formula & method & result \\
\hline
TmMg (110) [Pm-3m]/CaCN$_{2}$ (01-12) [R-3m] interface & r2SCAN+rVV10 & shortest interatomic distance across the interface 2.32 Å; interfacial dipole energy 2.03 eV \\
IrO$_{2}$ (110) [P4$_{2}$/mnm]/Ag$_{2}$SO$_{4}$ (111) [Fddd] interface & r2SCAN+rVV10 & shortest interatomic distance across the interface 2.07 Å; interfacial dipole energy 1.11 eV \\
Ga (111) [Cmce]/ZnTe (110) [F-43m] interface & r2SCAN+rVV10 & shortest interatomic distance across the interface 2.48 Å; interfacial dipole energy -0.352 eV \\
TiN (100) [Fm-3m]/Li$_{3}$P (0001) [P6$_{3}$/mmc] interface & r2SCAN+rVV10 & shortest interatomic distance across the interface 1.92 Å; interfacial dipole energy 0.951 eV \\
Fm-3m Ir(100) on P-43n Ag3PO4(100) & r2SCAN+rVV10 & shortest interatomic distance across the interface 2.09 Å; interfacial dipole energy 0.467 eV \\
K (110) [Im-3m]/ZnSiO$_{3}$ (010) [C2/c] interface & r2SCAN+rVV10 & shortest interatomic distance across the interface 2.53 Å; interfacial dipole energy -1.55 eV \\
Fm-3m NiSi2(110) on Pm-3m KMgF3(100) & r2SCAN+rVV10 & shortest interatomic distance across the interface 2.87 Å; interfacial dipole energy 0.359 eV \\
P63/mcm Ti5Si3(0001) on F-43m GaP(111)B & r2SCAN+rVV10 & shortest interatomic distance across the interface 2.39 Å; interfacial dipole energy -2.52 eV \\
Fm-3m Al(100) on Pnma CaTiO3(010) & r2SCAN+rVV10 & shortest interatomic distance across the interface 1.82 Å; interfacial dipole energy 2.78 eV \\
TaSe$_{3}$ (001) [P2$_{1}$/m]/CdSe (110) [F-43m] interface & r2SCAN+rVV10 & shortest interatomic distance across the interface 2.68 Å; interfacial dipole energy 0.682 eV \\
Si (111) [Fd-3m]/Ge (111) [Fd-3m] interface & r2SCAN+rVV10 & shortest interatomic distance across the interface 2.40 Å \\
TaGe$_{2}$ (10-10) [P6$_{2}$22]/ScF$_{3}$ (110) [Pm-3m] interface & r2SCAN+rVV10 & shortest interatomic distance across the interface 2.09 Å; interfacial dipole energy -1.98 eV \\
AuZn (110) [Pm-3m]/InGaP$_{2}$ (112) [P-4m2] [zincblende (110)] interface & r2SCAN+rVV10 & shortest interatomic distance across the interface 2.36 Å; interfacial dipole energy 0.000880 eV \\
Ir$_{2}$P (111) [Fm-3m]/NaHF$_{2}$ (01-12) [R-3m] interface & r2SCAN+rVV10 & shortest interatomic distance across the interface 2.53 Å; interfacial dipole energy 0.723 eV \\
Ir (111) [Fm-3m]/Ca$_{2}$PI (0001) [R-3m] interface, coincidence cell 2 & r2SCAN+rVV10 & shortest interatomic distance across the interface 2.59 Å; interfacial dipole energy 1.09 eV \\
PtTe (0001) [R-3m]/GaAs (111)B [F-43m] interface & r2SCAN+rVV10 & shortest interatomic distance across the interface 2.67 Å; interfacial dipole energy -0.0530 eV \\